## amorphous In-Ga oxide (In:Ga = 2:1), O atom (bonded to 3 In and 1 Ga; 3.04 Å from the defect) at interstitial H (charge +1; as a hydroxyl; nearest metals In at 2.3 Å, In at 2.5 Å, In at 2.8 Å, In at 2.8 Å and In at 2.8 Å)
DFT-r2SCAN results
remark: not checked against measurements; a learned potential made the glass; without the cell's charged background, about 0.2 eV higher per unit of positive charge; with the core hole its sign may differ
initial-state chemical shift of the O 1s binding energy from its mean in the defect-free film: 0.34 eV
initial-state contribution to the O 1s binding energy shift, referenced to the same atom with no defect present: -0.07 eV

## amorphous InGaZnO4 of low density (5.53 g/cm³), O atom (bonded to 1 In, 1 Ga and 1 Zn; 2.93 Å from the defect) at an O vacancy with one H 3.2 Å away (charge -1; as H on metal; the missing O was bonded to 3 In and 1 Ga; the metals nearest to the vacant site are Zn at 1.4 Å, In at 1.8 Å, In at 2.3 Å, Ga at 3.0 Å and Ga at 3.5 Å)
DFT-r2SCAN results
remark: not checked against measurements; a learned potential made the glass; metals trap two of the electrons, and in HSE06 such forms are almost never as stable as charge +1; includes a lasting rearrangement of the glass; without the cell's charged background, about 0.2 eV higher per unit of positive charge; with the core hole its sign may differ
initial-state chemical shift of the O 1s binding energy from its mean in the defect-free film: -0.68 eV
initial-state contribution to the O 1s binding energy shift, referenced to the same atom with no defect present: -0.25 eV

## amorphous In-Ga-Zn oxide (In:Ga:Zn = 2:1:3), O atom (bonded to 3 In and 1 Ga; 2.83 Å from the defect) at an O vacancy holding one H (charge -1; as H on metal; the missing O was bonded to 2 In, 1 Ga and 1 Zn; nearest metals In at 2.0 Å, In at 2.2 Å, Zn at 2.5 Å, Ga at 3.0 Å and Zn at 3.1 Å)
DFT-r2SCAN results
remark: not checked against measurements; a learned potential made the glass; metals trap two of the electrons, and in HSE06 such forms are almost never as stable as charge +1; without the cell's charged background, about 0.2 eV higher per unit of positive charge; with the core hole its sign may differ
initial-state chemical shift of the O 1s binding energy from its mean in the defect-free film: -0.13 eV
initial-state contribution to the O 1s binding energy shift, referenced to the same atom with no defect present: -0.07 eV

## a-Ga-Zn-O (cation ratio Ga:Zn = 5:1), O atom (bonded to 3 Ga; 3.55 Å from the defect) at an O vacancy (charge +2; the missing O was bonded to 3 Ga; nearest metals Ga at 2.2 Å, Ga at 2.3 Å, Ga at 2.4 Å, Ga at 2.9 Å and Ga at 3.3 Å)
DFT-r2SCAN results
remark: not checked against measurements; a learned potential made the glass; without the cell's charged background, about 0.2 eV higher per unit of positive charge; with the core hole its sign may differ
initial-state chemical shift of the O 1s binding energy from its mean in the defect-free film: 0.65 eV
initial-state contribution to the O 1s binding energy shift, referenced to the same atom with no defect present: 0.14 eV

## a-In-Ga-O (cation ratio In:Ga = 1:2), O atom (neighbours Ga at 1.82 Å (which has 4 O), In at 2.21 Å (7 O), In at 2.22 Å (5 O); 2.97 Å from the defect) at an O vacancy (charge 0; the missing O was bonded to 1 In and 2 Ga; nearest metals In at 1.7 Å, Ga at 1.8 Å, Ga at 2.8 Å, Ga at 3.1 Å and In at 3.3 Å)
DFT-r2SCAN results
remark: not checked against measurements; a learned potential made the glass; includes a lasting rearrangement of the glass; with the core hole its sign may differ
initial-state chemical shift of the O 1s binding energy from its mean in the defect-free film: -0.66 eV
initial-state contribution to the O 1s binding energy shift, referenced to the same atom with no defect present: -0.45 eV

## amorphous In-Ga-Zn oxide (In:Ga:Zn = 1:3:6), O atom (neighbours Zn at 1.88 Å (which has 4 O), Zn at 1.89 Å (4 O), Zn at 1.92 Å (3 O), Zn at 2.37 Å (4 O); 2.66 Å from the defect) at interstitial H (charge -1; as H on metal; nearest metals Zn at 1.7 Å, Zn at 1.7 Å, Zn at 3.1 Å, Zn at 3.1 Å and Zn at 3.3 Å)
DFT-r2SCAN results
remark: not checked against measurements; a learned potential made the glass; usually not the lowest form at this charge; without the cell's charged background, about 0.2 eV higher per unit of positive charge; with the core hole its sign may differ
initial-state chemical shift of the O 1s binding energy from its mean in the defect-free film: -0.84 eV
initial-state contribution to the O 1s binding energy shift, referenced to the same atom with no defect present: -0.62 eV

## a-In-Zn-O (cation ratio In:Zn = 2:1), O atom (bonded to 2 In and 2 Zn; 3.41 Å from the defect) at an O vacancy (charge 0; the missing O was bonded to 3 In and 1 Zn; nearest metals In at 2.0 Å, In at 2.1 Å, In at 2.5 Å, Zn at 2.8 Å and In at 3.0 Å)
DFT-r2SCAN results
remark: not checked against measurements; a learned potential made the glass; it may ionize in a larger cell; with the core hole its sign may differ
initial-state chemical shift of the O 1s binding energy from its mean in the defect-free film: 0.31 eV
initial-state contribution to the O 1s binding energy shift, referenced to the same atom with no defect present: -0.21 eV

## amorphous InGaZnO_x (In/Ga/Zn molar ratio 3/2/1), O atom (bonded to 1 In, 1 Ga and 1 Zn; 3.77 Å from the defect) at an O vacancy (charge +2; the missing O was bonded to 1 In, 1 Ga and 1 Zn; nearest metals Ga at 2.1 Å, Zn at 2.1 Å, In at 2.2 Å, Ga at 3.1 Å and Ga at 3.3 Å)
DFT-r2SCAN results
remark: not checked against measurements; a learned potential made the glass; without the cell's charged background, about 0.2 eV higher per unit of positive charge; with the core hole its sign may differ
initial-state chemical shift of the O 1s binding energy from its mean in the defect-free film: 0.25 eV
initial-state contribution to the O 1s binding energy shift, referenced to the same atom with no defect present: -0.15 eV

## amorphous In-Ga-Zn oxide (In:Ga:Zn = 2:3:1), O atom (bonded to 1 In and 2 Ga; 3.76 Å from the defect) at interstitial H (charge -1; as a hydroxyl; nearest metals Zn at 2.2 Å, In at 2.4 Å, In at 2.6 Å, In at 2.8 Å and Ga at 3.3 Å)
DFT-r2SCAN results
remark: not checked against measurements; a learned potential made the glass; metals trap two of the electrons, and in HSE06 such forms are almost never as stable as charge +1; without the cell's charged background, about 0.2 eV higher per unit of positive charge; with the core hole its sign may differ
initial-state chemical shift of the O 1s binding energy from its mean in the defect-free film: 0.24 eV
initial-state contribution to the O 1s binding energy shift, referenced to the same atom with no defect present: 0.62 eV

## a-Ga-Zn-O (cation ratio Ga:Zn = 1:1), O atom (neighbours Ga at 1.87 Å (which has 4 O), Zn at 1.99 Å (4 O), Zn at 2.04 Å (4 O), Zn at 2.08 Å (4 O)), defect-free, quenched sample 8
DFT-r2SCAN results
remark: not checked against measurements; a learned potential made the glass
initial-state chemical shift of the O 1s binding energy from its mean in the defect-free film: 0.24 eV

## amorphous InGaZnO_x (In/Ga/Zn molar ratio 5/1/6), O atom (bonded to 3 In; 3.25 Å from the defect) at an O vacancy holding one H (charge -1; as H on metal; the missing O was bonded to 2 In and 1 Ga; nearest metals Ga at 1.6 Å, In at 1.7 Å, In at 2.4 Å, Zn at 3.3 Å and Zn at 3.7 Å)
DFT-r2SCAN results
remark: not checked against measurements; a learned potential made the glass; it may ionize in a larger cell; metals trap two of the electrons, and in HSE06 such forms are almost never as stable as charge +1; without the cell's charged background, about 0.2 eV higher per unit of positive charge; with the core hole its sign may differ
initial-state chemical shift of the O 1s binding energy from its mean in the defect-free film: -0.38 eV
initial-state contribution to the O 1s binding energy shift, referenced to the same atom with no defect present: -0.06 eV

## a-Ga-Zn-O (cation ratio Ga:Zn = 2:1), O atom (bonded to 2 Ga and 2 Zn; 3.86 Å from the defect) at an O vacancy holding one H (charge +1; as H on metal; the missing O was bonded to 2 Ga and 1 Zn; nearest metals Ga at 1.7 Å, Zn at 2.0 Å, Ga at 2.5 Å, Zn at 2.9 Å and Ga at 3.1 Å)
DFT-r2SCAN results
remark: not checked against measurements; a learned potential made the glass; includes a lasting rearrangement of the glass; without the cell's charged background, about 0.2 eV higher per unit of positive charge; with the core hole its sign may differ
initial-state chemical shift of the O 1s binding energy from its mean in the defect-free film: -0.64 eV
initial-state contribution to the O 1s binding energy shift, referenced to the same atom with no defect present: -0.26 eV

## amorphous InGaZnO_x (In/Ga/Zn molar ratio 1/4/1), O atom (bonded to 1 In, 2 Ga and 1 Zn; to 1 In and 2 Ga without the defect; 3.96 Å from the defect) at an O vacancy holding two H (charge +2; as one H on metal and a hydroxyl; the missing O was bonded to 2 Ga and 1 Zn; nearest metals Ga at 1.8 Å, Ga at 1.9 Å, Zn at 2.6 Å, Ga at 2.9 Å and Ga at 3.7 Å)
DFT-r2SCAN results
remark: not checked against measurements; a learned potential made the glass; without the cell's charged background, about 0.2 eV higher per unit of positive charge; with the core hole its sign may differ
initial-state chemical shift of the O 1s binding energy from its mean in the defect-free film: 0.01 eV
initial-state contribution to the O 1s binding energy shift, referenced to the same atom with no defect present: 0.32 eV

## amorphous InGaZnO_x (In/Ga/Zn molar ratio 4/1/1), O atom (bonded to 3 In and 1 Zn; 3.57 Å from the defect) at an O vacancy (charge 0; the missing O was bonded to 2 In and 1 Ga; nearest metals Ga at 1.6 Å, In at 1.8 Å, In at 2.5 Å, In at 3.3 Å and In at 3.5 Å)
DFT-r2SCAN results
remark: not checked against measurements; a learned potential made the glass; with the core hole its sign may differ
initial-state chemical shift of the O 1s binding energy from its mean in the defect-free film: 0.08 eV
initial-state contribution to the O 1s binding energy shift, referenced to the same atom with no defect present: -0.07 eV

## amorphous InGaZnO_x (In/Ga/Zn molar ratio 1/1/2), O atom (bonded to 1 In, 1 Ga and 2 Zn; 2.87 Å from the defect) at an O vacancy (charge 0; the missing O was bonded to 2 In and 2 Zn; nearest metals Zn at 1.6 Å, In at 1.9 Å, In at 2.4 Å, Zn at 2.6 Å and Ga at 3.3 Å)
DFT-r2SCAN results
remark: not checked against measurements; a learned potential made the glass; with the core hole its sign may differ
initial-state chemical shift of the O 1s binding energy from its mean in the defect-free film: 0.18 eV
initial-state contribution to the O 1s binding energy shift, referenced to the same atom with no defect present: -0.05 eV